When LiNb2Po4OCl10 (P1) is calculated with r2SCAN+rVV10, the average Bader charge of Li is 0.90 e, the average Bader charge of Nb is 2.46 e, the average Bader charge of Po is 0.38 e, the average Bader charge of O is -1.08 e and the average Bader charge of Cl is -0.62 e. We ran r²SCAN on monoclinic Sr₂PdCu (P2₁/m) and found that its average Bader charge of Sr is 1.27 e, its average Bader charge of Pd is -1.56 e and its average Bader charge of Cu is -0.98 e. When trigonal RbTlMoBr₆ (P3̄1c) is calculated with r2SCAN+U+rVV10, the average Bader charge of Rb is 0.86 e, the average Bader charge of Tl is 0.88 e, the average Bader charge of Mo is 1.58 e and the average Bader charge of Br is -0.55 e. When rhombohedral SrZnAsCl (R3̄m) is calculated with r2SCAN+rVV10, the average Bader charge of Sr is 1.52 e, the average Bader charge of Zn is 0.56 e, the average Bader charge of As is -1.27 e and the average Bader charge of Cl is -0.82 e. We ran r2SCAN+U+rVV10 on hexagonal NH₄Ti(C₂O₄)₂·2H₂O (P6₄22) and found that its average Bader charge of N is -1.20 e, its average Bader charge of H is 0.57 e, its average Bader charge of Ti is 2.14 e, its average Bader charge of C is 1.74 e and its average Bader charge of O is -1.25 e. When orthorhombic LaInGe (Cmcm) is calculated with r²SCAN, the average Bader charge of La is 1.39 e, the average Bader charge of In is -0.22 e and the average Bader charge of Ge is -1.17 e. When Nb4VNi4P4 (I4/m) is calculated with r²SCAN, the average Bader charge of Nb is 1.13 e, the average Bader charge of V is 0.76 e, the average Bader charge of Ni is -0.10 e and the average Bader charge of P is -1.23 e. We ran r2SCAN+rVV10 on Cs3TlCl6 (P21/c) and found that its average Bader charge of Cs is 0.87 e, its average Bader charge of Tl is 1.41 e and its average Bader charge of Cl is -0.67 e. When tetragonal VNi₃Pt₁₂ (P4/mmm) is calculated with r²SCAN, the average Bader charge of V is 1.44 e, the average Bader charge of Ni is 0.54 e and the average Bader charge of Pt is -0.25 e. We ran r²SCAN on orthorhombic CoRh₂Al₈ (Immm) and found that its average Bader charge of Co is -2.12 e, its average Bader charge of Rh is -4.35 e and its average Bader charge of Al is 1.35 e. When hexagonal Hf₁₅Zr (P6̄m2) is calculated with r²SCAN, the average Bader charge of Hf is -0.03 e and the average Bader charge of Zr is 0.50 e. We ran r²SCAN on CaInSn2 (P4/mmm) and found that its average Bader charge of Ca is 1.32 e, its average Bader charge of In is -0.18 e and its average Bader charge of Sn is -0.57 e. When trigonal La₂ScS₃ (P3̄m1) is calculated with r²SCAN, the average Bader charge of La is 1.52 e, the average Bader charge of Sc is 1.68 e and the average Bader charge of S is -1.57 e. When monoclinic Au₂SbSe (Cm) is calculated with r²SCAN, the average Bader charge of Au is -0.20 e, the average Bader charge of Sb is 0.75 e and the average Bader charge of Se is -0.36 e. We ran r²SCAN on tetragonal YSc₂Ir₃ (P4/mmm) and found that its average Bader charge of Y is 1.66 e, its average Bader charge of Sc is 1.64 e and its average Bader charge of Ir is -1.65 e. When rhombohedral Fr₂RaP₂O₆ (R3̄m) is calculated with r²SCAN, the average Bader charge of Fr is 0.89 e, the average Bader charge of Ra is 1.72 e, the average Bader charge of P is 3.02 e and the average Bader charge of O is -1.59 e.